Simulation summary

orthorhombic Sc3WN5 (Pnma) | r²SCAN | net magnetization: 0.00 μB/atom